BiITe on MgAl2Se4 | r2SCAN+rVV10 with HSE06 band edges (remark: this method failed a lab check: barrier for holes) | valence band lineup (MgAl2Se4 measured from BiITe): 0.388 eV
CH on BiITe | r2SCAN+rVV10 with HSE06 band edges (remark: this method failed a lab check: barrier for holes) | valence band lineup (BiITe measured from CH): -0.379 eV